Compound  Symmetry  Case  experiment  Functional  Result
B2 C1 Lu1 Ni2  I4/mmm  -  -  LDA  TD-DFT optical penetration depth δ_p at λ = 30.4 nm 10.6 nm; TD-DFT optical penetration depth δ_p at λ = 58.4 nm 10.6 nm; TDDFT reflectance at 30.4 nm 2.45 %; TDDFT reflectance at 58.4 nm 11.3 %
As1 Ce2 N1 O1  P3m1  -  -  r²SCAN  volume 18.5 Å^3/atom
F3 Sn1 Tl1  Amm2  -  -  r2SCAN+rVV10  enthalpy of formation -2.21 eV/atom
Cr1 O3  P3₁21  -  Cr1 O3 (Ama2): band gap 2.0 eV  HSE  calculated min. direct gap 3.34 eV
H1 S1 Tl1  I4/m  -  -  HSE  calculated min. direct gap 1.43 eV; D_calc 5.80 g/cm^3; decomposition energy (negative if stable) 28 meV/atom
InOCl  Pmmn  gap: own, wavelength: 2000, thickness: 500  -  r2SCAN+rVV10 with independent particles and r2SCAN+rVV10's gap, at long wavelengths  static refractive index in the independent-particle approximation 1.92; IPA birefringence Δn(0) in the static limit 0.109
ThTe2Br2  P-1  -  -  HSE  calculated band-gap energy 1.90 eV
La3 Sn1  Pm-3m  -  -  GGA-PBE  magnetization M 0.00 μ_B/atom
F1 O2 V1  Pc  -  -  GGA-PBEsol  magnetization M 0.00 μ_B/atom
As3 B1 Li6  R-3c  -  -  r2SCAN+D4  enthalpy of formation -0.54 eV/atom
C1 Ce3 Sn1  Pm-3m  -  -  r2SCAN+rVV10  highest magnetic moment on any atom 0.71 Bohr magnetons; μ_0M 0.25 T; Fermi-level spin polarization magnitude 31 %; ferromagnetic stabilization energy relative to the lowest competing magnetic order 20 meV per magnetic atom
As2 Cl6 O3 Zn3  I-43m  -  -  r2SCAN+rVV10  As EFG V_zz -29.36 10²¹ V/m²; field-gradient asymmetry (V_xx − V_yy)/V_zz at the As nucleus 0.00; nuclear quadrupole resonance frequency of arsenic-75 110.4 MHz; nuclear quadrupole coupling constant (NQCC) of ⁷⁵As 220.8 MHz
Nb₂CS MAX phase  P6₃/mmc  -  -  r²SCAN  D_calc 7.15 g/cm^3; energy of cohesion 6.74 eV/atom; DOS(E_F) 0.454 per eV per atom
Rb2Cr2O7  C2/c  -  -  HSE  calculated min. direct gap 4.32 eV
I3 Tl1  C2/m  gap: HSE06, wavelength: 589, thickness: 500  -  r2SCAN+rVV10 with independent particles and HSE06's gap, at long wavelengths  static refractive index in the independent-particle approximation 3.14; IPA birefringence Δn(0) in the static limit 2.413
F1 Na1 O2 Se1  Cc  -  -  r²SCAN  D_calc 3.37 g/cm^3; decomposition energy (negative if stable) 41 meV/atom; energy of cohesion 3.60 eV/atom
I2 Nb1 Se2  C2/m  -  -  r2SCAN+rVV10  D_calc 5.53 g/cm^3; energy of cohesion 3.69 eV/atom
Cd2 Cl2 Se1  P-3m1  -  -  r2SCAN+D4  D_calc 5.13 g/cm^3; decomposition energy (negative if stable) 44 meV/atom
Ag2 Al1 Sc1  Fm-3m  -  -  r²SCAN  enthalpy of formation -0.33 eV/atom
Ge1 In1 P1  Imm2  -  -  r²SCAN  magnetization M 0.00 μ_B/atom
Zn2TeSe  R3m  -  -  r2SCAN+rVV10  frequency of the lowest-lying optic mode at the zone centre 47 1/cm; maximum phonon frequency ω_max 238 1/cm
TlBa2TeO6  Fm-3m  -  -  r²SCAN  magnetization M 0.00 μ_B/atom
Al2 Ge2 Te5  P-3m1  -  -  r2SCAN+rVV10  magnetization M 0.00 μ_B/atom
Cd1 O4 Sb2  C2/m  -  -  perturbation theory for the dielectric response (r2SCAN)  high-frequency relative permittivity used in polaron modelling 4.86